First-principles data

BaHfAs2 (space group R-3m), (11-20) surface, 10.0 Å film | mBEEF (remark: doubtful: it includes the strain energy of another functional's geometry) | E_surf: 0.7 J m⁻²
WNi2 (10-10) surface (space group P6/mmm), film thickness 7.0 Å | HISS (remark: doubtful: it includes the strain energy of another functional's geometry) | E_surf: 2.9 J m⁻²
LiTlCl4 (space group C2/m), V_Cl⁰ center (next to 2 Li and 1 Tl), calculated in a cell of 36 atoms | HSE06+D3(BJ) (remark: doubtful) | calculated maximum gap around the Fermi energy: 1.297 eV | calculated highest occupied to lowest unoccupied eigenvalue gap: 0.642 eV | total magnetization of the cell: 1 μ_B | highest spin moment of any atom: 0.291 μ_B
Ca2PdAu3In2 (space group P3m1), V_Ca⁰ center (14-fold site), calculated in a cell of 32 atoms | hybrid DFT (HSE06) | electronic density of states near the Fermi level (within about 0.4 eV): 0.380 states/eV per atom
GdMnGe2O7 (space group Cmme) | DFT (PBEsol) | unit-cell parameter a: 7.835 Å | b-axis length: 13.39 Å | lattice constant c: 4.759 Å
Pt2Sn3 (space group P63/mmc), Cd substituting for Sn (10-fold site), 4.17% Cd | DFT (r2SCAN) | unit-cell parameter a: 4.355 Å | lattice constant c: 13.11 Å | mean dopant-site bond length (CN = 10): 3.044 Å | per-atom volume change ΔV/V0: -0.271 %
Au8Ag (space group I4/mmm) | EAM (force field) | arithmetic mean of the Voigt and Reuss shear moduli: 29.41 GPa | aggregate Young's modulus Y (VRH): 83.14 GPa | C11: 210.8 GPa | C12: 120.2 GPa | C13: 149.8 GPa | C33: 181.2 GPa
SrYO (110) surface (space group C2/m), film thickness 7.8 Å | HISS | electronic density of states near the Fermi level (within about 0.2 eV): 0.611 states/eV per atom
La3Cu4Zn7 (space group C2/m), neutral Zn vacancy (next to 3 Cu and 5 Zn), 28-atom cell, from the pure elements | DFT (PBEsol) (remark: doubtful: it relaxed to a cell whose proportions differ from the given one's by over 8%) | defect formation enthalpy ΔHf: 1.4 eV
fergusonite LaNbO4, In_Nb center, 1 out of 4 | SCAN+rVV10 (remark: doubtful: it includes the strain energy of another functional's geometry) | energy of substitution: 9.0 eV
FeCo5Ga6 (001) surface (space group Immm), film thickness 6.0 Å | hybrid DFT (HSE06) (remark: doubtful) | WF: 4.6 eV
PtPd2Te6 (10-10) surface (space group R-3), film thickness 8.1 Å | PET-MAD-S 1.6 (machine-learned potential) | E_surf: 0.7 J m⁻²